Calculated properties

With r2SCAN+rVV10//rev-vdW-DF2, we obtain for HCO* → CO* + H* on the Si-terminated NiSi2(111) surface (remark: not checked against measurements) a surface reaction energy ΔE, each adsorbate in its own cell of 0.45 eV.
With RPBE//rev-vdW-DF2, we obtain for the reaction Ru(CH3C(CH)CHC(CH2)CH3)(dmpd)* → Ru(dmpd)* + CH3C(CH)CHC(CH2)CH3* on Ru(10-15) (dmpd: 2,4-dimethylpentadienyl) (remark: this method puts whole depositions too far uphill) a surface reaction energy ΔE, each adsorbate in its own cell of -0.64 eV.
Calculations on the etch step *CuF + *F → CuF2(g) (the Cu is an adatom, and takes F from the terrace) on Cu(100) with a terrace F coverage of 8.9 nm⁻² (1.01 nm² supercell) with rev-vdW-DF2//r2SCAN+rVV10 (remark: not checked against measurements; the open-shell product is less sure) yield a net reaction energy after product desorption of 1.90 eV and a product desorption energy of 2.56 eV.
With rev-vdW-DF2, we obtain for Co(CH2CHCH2)* → Co* + CH2CHCH2* on the Si-terminated (111) surface of CoSi2 (remark: this method puts whole depositions too far uphill) a surface reaction energy ΔE, each adsorbate in its own cell of 0.55 eV.